[r2SCAN] (331)-oriented Heusler Ni2TiIn surface, NM calculation: surface energy = 1.84 J/m²